Simulation summary

Within SCAN, zirconium zinc phosphide (ZrZnP) (space group P$\bar{6}$2m) (+2.4% uniaxial deformation along [0001]) is found to have a density of states within about 0.2 eV of the Fermi level of 0.515 states/eV per atom.

SrAgOF (space group P4/nmm) was studied in DFT (PBE) (remark: doubtful), where its hole mass (harmonic mean over directions) equals 1.323 m_e.

SrAl2ZrO6 (space group I-42m) was studied in DFT (LDA), where its calculated band gap equals 2.77 eV.

Within DFT (PBEsol), MoSi2C3 (space group P3m1) (+1.5% biaxial strain in the (0001) plane) is found to have a density of states within about 0.4 eV of the Fermi level of 0.344 states/eV per atom, an energy relative to the unstrained cell of 7.267 meV/atom and a mean in-plane stress, positive in tension of 6.943 GPa.

indium gallium aluminum arsenide (InGa$_{2}$AlAs$_{4}$) (space group R3m) was studied in DFT (PBEsol), where its density equals 5.004 g/cm³, its mean distance to the nearest neighbour equals 2.471 Å, its lattice constant a equals 4.082 Å, its lattice constant c equals 40.07 Å and its mean distance from the As site to its 4 nearest neighbours equals 2.503 Å.

Within MACE-MPA-0 (machine-learned potential), strontium barium hydride (SrBaH$_{4}$) (space group P4/mmm) is found to have an energy of formation of -0.55 eV/atom.

Within PBE+U, TiSi$_{2}$O$_{6}$ (space group C2) is found to have a calculated band gap of 4.36 eV.

MnFe$_{4}$Co$_{2}$ intermetallic (space group Fmm2) (under biaxial strain of +1.6% in the (001) plane) was studied in DFT (PBE), where its density of states within about 0.2 eV of the Fermi level equals 0.981 states/eV per atom, its spin polarisation near the Fermi level equals -2.55 %, its largest spin moment on one atom equals 2.682 μB, its energy relative to the unstrained cell equals 6.873 meV/atom and its mean in-plane stress, positive in tension equals 5.652 GPa.

Within MACE-MPA-0 (machine-learned potential), silver mercury oxide (Ag$_{2}$HgO$_{2}$) (space group I4/mmm) is found to have an elastic constant C44 of 10.70 GPa.

Within PET-OMat-S (machine-learned potential), barium scandium niobium oxide (Ba$_{2}$ScNbO$_{6}$) (space group P4/mmm) (+2% uniaxial deformation along [110]) is found to have an energy relative to the unstrained cell of 3.988 meV/atom and a uniaxial stress, positive in tension of 4.376 GPa.

Within DFT (PBE), barium scandium indium silicide (BaScInSi$_{2}$) (space group Cmmm) (under biaxial strain of -2.4% in the (001) plane) (remark: doubtful) is found to have an energy relative to the unstrained cell of 6.132 meV/atom.

MgO (space group F-43m) was studied in hybrid DFT (HSE06), where its calculated band gap equals 5.23 eV. In experiments on MgO (rock salt, Fm-3m), the band gap is 7.7 eV.